{"formula": "SiGe", "sg": "P3m1", "case": "(11-20) surface, 7.9 Å film, hydrogen-capped", "xc": "RPBE", "remark": "doubtful: it includes the strain energy of another functional's geometry", "surface formation energy with respect to the bulk and H2 molecules [J m-2]": 0.084}
{"formula": "Sc2O2Se", "sg": "I4/mmm", "xc": "DFT-PBE", "lattice constant a [Å]": 3.629, "c-axis lattice parameter [Å]": 11.40}